CrRh in No. 166 / MACE-MPA-0 (machine-learned potential) (remark: not the ground state) / volume: 13.2 Å3/atom
Al4As3Sb in R3m / N12 / volume: 23.8 Å3/atom
Sn2Pt3S5Se5 in P3m1, at 8 GPa / r2SCAN+D3(BJ) / volume: 18.8 Å3/atom
FGeSr in No. 166 / r2SCAN meta-GGA / volume: 20.9 Å3/atom
Ni4BSi in P4/mmm / MACE-MPA-0 (machine-learned potential) / volume: 11.1 Å3/atom
CuIr$_{4}$NiW$_{2}$ in No. 129, +1.5% isotropic strain within the (001) plane / PET-OMAD-S (machine-learned potential) / volume: 13.9 Å3/atom
Pt2S2SeTe in P21/m, at 1 GPa / r2SCAN+D3(BJ) / volume: 20.4 Å3/atom
AgAuPt$_{6}$ in No. 123, -1.5% isotropic strain within the (001) plane / r2SCAN meta-GGA / volume: 15.6 Å3/atom